Calculated properties

Cd₂SrP₂ [P3̄m1], holes; HSE06+SOC; Seebeck coefficient α for a doping density of 1e+18/cm³ at 900 K 648 uV/K; Seebeck coefficient α for a doping density of 1e+19/cm³ at 900 K 450 uV/K; Seebeck coefficient α for a doping density of 1e+20/cm³ at 900 K 259 uV/K; Seebeck coefficient α for a doping density of 1e+21/cm³ at 900 K 100 uV/K
PdGeS [Pca2₁], holes; HSE06+SOC; Seebeck coefficient α for a doping density of 1e+18/cm³ at 900 K -108 uV/K; Seebeck coefficient α for a doping density of 1e+19/cm³ at 900 K 189 uV/K; Seebeck coefficient α for a doping density of 1e+20/cm³ at 900 K 285 uV/K; Seebeck coefficient α for a doping density of 1e+21/cm³ at 900 K 138 uV/K
Rb₅SiO₅H [C2/m], free carriers (electrons); r2SCAN+SOC; Seebeck coefficient α for a doping density of 1e+18/cm³ at 900 K -538 uV/K; Seebeck coefficient α for a doping density of 1e+19/cm³ at 900 K -341 uV/K; Seebeck coefficient α for a doping density of 1e+20/cm³ at 900 K -157 uV/K
TaY₂LaO₇ [Cmcm], free carriers (electrons); HSE06+SOC; Seebeck coefficient α for a doping density of 1e+18/cm³ at 900 K -738 uV/K; Seebeck coefficient α for a doping density of 1e+19/cm³ at 900 K -540 uV/K; Seebeck coefficient α for a doping density of 1e+20/cm³ at 900 K -342 uV/K; Seebeck coefficient α for a doping density of 1e+21/cm³ at 900 K -150 uV/K
CsCl-type RbBr [Pm3̄m], holes; r2SCAN+SOC; Seebeck coefficient α for a doping density of 1e+18/cm³ at 900 K 880 uV/K; Seebeck coefficient α for a doping density of 1e+19/cm³ at 900 K 682 uV/K; Seebeck coefficient α for a doping density of 1e+20/cm³ at 900 K 484 uV/K; Seebeck coefficient α for a doping density of 1e+21/cm³ at 900 K 286 uV/K
MgCaSrF₆ [P3̄1c], holes; HSE06+SOC (remark: The holes are so heavy that they may hop rather than move in bands, which the calculation assumes); Seebeck coefficient α for a doping density of 1e+18/cm³ at 900 K 924 uV/K; Seebeck coefficient α for a doping density of 1e+19/cm³ at 900 K 726 uV/K; Seebeck coefficient α for a doping density of 1e+20/cm³ at 900 K 527 uV/K; Seebeck coefficient α for a doping density of 1e+21/cm³ at 900 K 328 uV/K
CuAu-type In₀.₅Ga₀.₅As, free carriers (electrons); HSE06+SOC; Seebeck coefficient α for a doping density of 1e+18/cm³ at 900 K -257 uV/K; Seebeck coefficient α for a doping density of 1e+19/cm³ at 900 K -118 uV/K
LaTeF [P63/mmc], electrons; r2SCAN+SOC; Seebeck coefficient α for a doping density of 1e+18/cm³ at 900 K -512 uV/K; Seebeck coefficient α for a doping density of 1e+19/cm³ at 900 K -322 uV/K; Seebeck coefficient α for a doping density of 1e+20/cm³ at 900 K -152 uV/K
YWN3 [P21/m], electrons; r2SCAN+SOC; Seebeck coefficient α for a doping density of 1e+18/cm³ at 900 K -594 uV/K; Seebeck coefficient α for a doping density of 1e+19/cm³ at 900 K -396 uV/K; Seebeck coefficient α for a doping density of 1e+20/cm³ at 900 K -207 uV/K; Seebeck coefficient α for a doping density of 1e+21/cm³ at 900 K -65 uV/K
Ag2CdGeTe4 [I-4], electrons; r2SCAN+SOC (remark: The undoped crystal's own electrons and holes change the coefficient by 10 μV/K or more up to 10¹⁸ per cm³ at 600 K and up to 10¹⁹ at 900 K, and the second set's often at heavier doping and lower temperature too. Those values hang on the gap, and on giving electrons and holes the same relaxation time. r2SCAN usually makes a gap too narrow. HSE06 gives these bands a gap of 0.61 eV); Seebeck coefficient α for a doping density of 1e+18/cm³ at 900 K -77 uV/K; Seebeck coefficient α for a doping density of 1e+19/cm³ at 900 K -168 uV/K; Seebeck coefficient α for a doping density of 1e+20/cm³ at 900 K -177 uV/K; Seebeck coefficient α for a doping density of 1e+21/cm³ at 900 K -79 uV/K
3R-CuYO₂, free carriers (electrons); HSE06+SOC; Seebeck coefficient α for a doping density of 1e+18/cm³ at 900 K -701 uV/K; Seebeck coefficient α for a doping density of 1e+19/cm³ at 900 K -503 uV/K; Seebeck coefficient α for a doping density of 1e+20/cm³ at 900 K -308 uV/K; Seebeck coefficient α for a doping density of 1e+21/cm³ at 900 K -136 uV/K
CaBa₂Si₄B₂O₁₄ [I4̄2m], holes; HSE06+SOC (remark: The holes are so heavy that they may hop rather than move in bands, which the calculation assumes); Seebeck coefficient α for a doping density of 1e+18/cm³ at 900 K 869 uV/K; Seebeck coefficient α for a doping density of 1e+19/cm³ at 900 K 671 uV/K; Seebeck coefficient α for a doping density of 1e+20/cm³ at 900 K 472 uV/K; Seebeck coefficient α for a doping density of 1e+21/cm³ at 900 K 271 uV/K
PbSe₂ [Pa3̄], holes; r2SCAN+SOC (remark: The undoped crystal's own electrons and holes change the coefficient by 10 μV/K or more up to 10¹⁸ per cm³ at 300 K, up to 10¹⁹ at 600 K and up to 10¹⁹ at 900 K, and the second set's often at heavier doping and lower temperature too. Those values hang on the gap, and on giving electrons and holes the same relaxation time. r2SCAN usually makes a gap too narrow. HSE06 gives these bands a gap of 0.32 eV); Seebeck coefficient α for a doping density of 1e+18/cm³ at 900 K 128 uV/K; Seebeck coefficient α for a doping density of 1e+19/cm³ at 900 K 160 uV/K; Seebeck coefficient α for a doping density of 1e+20/cm³ at 900 K 150 uV/K
ilmenite NaSbO₃ [R3̄], holes; r2SCAN+SOC (remark: The holes are so heavy that they may hop rather than move in bands, which the calculation assumes); Seebeck coefficient α for a doping density of 1e+18/cm³ at 900 K 941 uV/K; Seebeck coefficient α for a doping density of 1e+19/cm³ at 900 K 742 uV/K; Seebeck coefficient α for a doping density of 1e+20/cm³ at 900 K 544 uV/K; Seebeck coefficient α for a doping density of 1e+21/cm³ at 900 K 347 uV/K
Sr3Ga3Ge2TaO14 [P321], holes; HSE06+SOC; Seebeck coefficient α for a doping density of 1e+18/cm³ at 900 K 822 uV/K; Seebeck coefficient α for a doping density of 1e+19/cm³ at 900 K 624 uV/K; Seebeck coefficient α for a doping density of 1e+20/cm³ at 900 K 425 uV/K; Seebeck coefficient α for a doping density of 1e+21/cm³ at 900 K 225 uV/K
Be₂SrK₂F₈ [R3̄m], holes; HSE06+SOC (remark: The holes are so heavy that they may hop rather than move in bands, which the calculation assumes); Seebeck coefficient α for a doping density of 1e+18/cm³ at 900 K 924 uV/K; Seebeck coefficient α for a doping density of 1e+19/cm³ at 900 K 726 uV/K; Seebeck coefficient α for a doping density of 1e+20/cm³ at 900 K 528 uV/K; Seebeck coefficient α for a doping density of 1e+21/cm³ at 900 K 331 uV/K
SnAu₂BaSe₃S [P1], free carriers (electrons); r2SCAN+SOC (remark: The undoped crystal's own electrons and holes change the coefficient by 10 μV/K or more up to 10¹⁸ per cm³ at 900 K, and the second set's often at heavier doping and lower temperature too. Those values hang on the gap, and on giving electrons and holes the same relaxation time. r2SCAN usually makes a gap too narrow. HSE06 gives these bands a gap of 1.29 eV); Seebeck coefficient α for a doping density of 1e+18/cm³ at 900 K -484 uV/K; Seebeck coefficient α for a doping density of 1e+19/cm³ at 900 K -447 uV/K; Seebeck coefficient α for a doping density of 1e+20/cm³ at 900 K -263 uV/K; Seebeck coefficient α for a doping density of 1e+21/cm³ at 900 K -108 uV/K
Ag₂Te₄O₁₁ [P1̄], holes; r2SCAN+SOC (remark: The holes are so heavy that they may hop rather than move in bands, which the calculation assumes); Seebeck coefficient α for a doping density of 1e+18/cm³ at 900 K 808 uV/K; Seebeck coefficient α for a doping density of 1e+19/cm³ at 900 K 611 uV/K; Seebeck coefficient α for a doping density of 1e+20/cm³ at 900 K 413 uV/K; Seebeck coefficient α for a doping density of 1e+21/cm³ at 900 K 213 uV/K
Ga₂SrBa₂As₄ [C2/m], holes; r2SCAN+SOC (remark: The undoped crystal's own electrons and holes change the coefficient by 10 μV/K or more up to 10¹⁹ per cm³ at 300 K, up to 10²⁰ at 600 K and up to 10²⁰ at 900 K, and the second set's often at heavier doping and lower temperature too. Those values, of which some even have their sign reversed, hang on the gap, and on giving electrons and holes the same relaxation time. r2SCAN usually makes a gap too narrow. HSE06 gives these bands a gap of 0.44 eV); Seebeck coefficient α for a doping density of 1e+18/cm³ at 900 K -74 uV/K; Seebeck coefficient α for a doping density of 1e+19/cm³ at 900 K -55 uV/K; Seebeck coefficient α for a doping density of 1e+20/cm³ at 900 K 113 uV/K; Seebeck coefficient α for a doping density of 1e+21/cm³ at 900 K 98 uV/K
ZrHfMg₂N₄ [P2/m], holes; r2SCAN+SOC; Seebeck coefficient α for a doping density of 1e+18/cm³ at 900 K 762 uV/K; Seebeck coefficient α for a doping density of 1e+19/cm³ at 900 K 565 uV/K; Seebeck coefficient α for a doping density of 1e+20/cm³ at 900 K 368 uV/K; Seebeck coefficient α for a doping density of 1e+21/cm³ at 900 K 181 uV/K
MgLa₂O₄ [Cmce], holes; r2SCAN+SOC; Seebeck coefficient α for a doping density of 1e+18/cm³ at 900 K 875 uV/K; Seebeck coefficient α for a doping density of 1e+19/cm³ at 900 K 677 uV/K; Seebeck coefficient α for a doping density of 1e+20/cm³ at 900 K 479 uV/K; Seebeck coefficient α for a doping density of 1e+21/cm³ at 900 K 284 uV/K
Li6TeO6 [R-3], holes; r2SCAN+SOC (remark: The holes are so heavy that they may hop rather than move in bands, which the calculation assumes); Seebeck coefficient α for a doping density of 1e+18/cm³ at 900 K 876 uV/K; Seebeck coefficient α for a doping density of 1e+19/cm³ at 900 K 678 uV/K; Seebeck coefficient α for a doping density of 1e+20/cm³ at 900 K 479 uV/K; Seebeck coefficient α for a doping density of 1e+21/cm³ at 900 K 279 uV/K
Si(PO4)(OH) [C2/c], holes; r2SCAN+SOC; Seebeck coefficient α for a doping density of 1e+18/cm³ at 900 K 797 uV/K; Seebeck coefficient α for a doping density of 1e+19/cm³ at 900 K 599 uV/K; Seebeck coefficient α for a doping density of 1e+20/cm³ at 900 K 401 uV/K; Seebeck coefficient α for a doping density of 1e+21/cm³ at 900 K 207 uV/K
Pt₄BaAs₆ [C2/c], holes; r2SCAN+SOC (remark: The undoped crystal's own electrons and holes change the coefficient by 10 μV/K or more up to 10¹⁸ per cm³ at 600 K and up to 10¹⁹ at 900 K, and the second set's often at heavier doping and lower temperature too. Those values, of which some even have their sign reversed, hang on the gap, and on giving electrons and holes the same relaxation time. r2SCAN usually makes a gap too narrow. HSE06 gives these bands a gap of 0.64 eV); Seebeck coefficient α for a doping density of 1e+18/cm³ at 900 K -47 uV/K; Seebeck coefficient α for a doping density of 1e+19/cm³ at 900 K 187 uV/K; Seebeck coefficient α for a doping density of 1e+20/cm³ at 900 K 272 uV/K; Seebeck coefficient α for a doping density of 1e+21/cm³ at 900 K 107 uV/K